Calculated properties

crystal & symmetry & theory & static ε_r \\
\hline
SnLaTlCl₆ & #143 & r2SCAN+rVV10 & 18.9 \\